compound	symmetry	case	lab value	functional	remark	highest zone-center phonon frequency [cm⁻¹]
B1 LaS	-	-	-	GGA-PBEsol	without LO-TO splitting	268
Mn3FeSb4	No. 10	-	-	SevenNet-l3i5 (machine-learned potential)	without LO-TO splitting	200
AlBAs2	No. 160	uniaxial strain ε = +3% along [0001]	-	PET-OMAD-S (machine-learned potential)	without LO-TO splitting	594
Sn3Ge5	No. 156	2 GPa	-	GGA-PBE	without LO-TO splitting	269
KGeI2Br	No. 123	-	-	GGA-PBEsol	without LO-TO splitting	77
GaS	-	two-dimensional crystal, strained +2.4% along both in-plane axes	-	RPBE	without LO-TO splitting	332
rock-salt LaAs	-	-	-	GGA-PBE	without LO-TO splitting	121
4H-Ge	-	[1-100], [11-20] shear strain component = +5.4%	unstrained Ge (diamond type, Fd-3m): highest zone-centre phonon 301 cm⁻¹ (Raman scattering)	GGA-PBE	without LO-TO splitting	278